{"compound": "tetragonal NdCo2Ge2", "space_group": "I4/mmm", "system": "wavelength: 633, thickness: 10", "method": "DFT (PBEsol)", "b* value": -1, "CIELAB chroma C*ab": 6, "flat-surface solar absorptance [%]": 47, "visible light transmittance of a film 10 nm thick [%]": 37, "width of the spectral range with hyperbolic behavior [eV]": 0.00, "reflectance contrast between polarisations at 633 nm [points]": 17}
{"compound": "monoclinic Cu2ZnGeTe2S2", "space_group": "C2", "method": "Boltzmann equation in r2SCAN+rVV10", "relative coherence contribution to the lattice thermal conductivity at 300 K (BTE, r2SCAN) [%]": 1.18, "lattice thermal conductivity anisotropy ratio κ_max/κ_min at 300 K (BTE, r2SCAN)": 1.04, "minimum over directions of the lattice thermal conductivity κl at 300 K from r2SCAN Boltzmann transport [W/m-K]": 6.51, "r2SCAN+vdW average phonon linewidth-to-frequency ratio at 300 K [%]": 1.8, "BTE-calculated mean phonon thermal conductivity κph at 300 K using the r²SCAN functional [W/m-K]": 6.68}
{"compound": "SmFeAl4", "space_group": "Pmma", "method": "r2SCAN meta-GGA", "remark": "4f moments left out", "maximum local moment m_max [Bohr magnetons]": 1.47, "magnetization [T]": 0.00, "magnitude of the spin polarisation of the Fermi-level density of states [%]": 0.00, "energy advantage of parallel spin alignment over the best alternative arrangement [meV per magnetic atom]": -45}
{"compound": "tetragonal Li2HgSiTe4", "space_group": "I-42m", "system": "temperature: 300, mass of: Hg, mass: 65.4", "method": "Boltzmann equation in r2SCAN, with Hg's mass set to 65.4", "κl,avg (300 K, BTE, r2SCAN, mass of one element modified) [W/m-K]": 2.40, "r2SCAN Boltzmann-transport lattice thermal conductivity κl along the best-conducting direction at 300 K after mass substitution on one element [W/m-K]": 2.71, "r2SCAN BTE phonon thermal conductivity κph in the direction of poorest heat conduction at 300 K, with one element assigned a different mass [W/m-K]": 1.77, "r2SCAN-BTE phonon thermal conductivity anisotropy factor (highest/lowest direction) at 300 K after changing the atomic mass of one element": 1.53, "direction-averaged κL at 300 K without isotope scattering (r2SCAN phonon BTE, modified atomic mass for one element) [W/m-K]": 2.43, "r²SCAN BTE mode-averaged phonon linewidth normalized by frequency at 300 K with mass substitution on one element [%]": 2.14}